Calculated properties

NbP in I41md, #109, +0.5% biaxial strain in the (100) plane by DFT-PBEsol → lowest optical phonon frequency at Γ (imaginary shown as negative) 183.6 cm^-1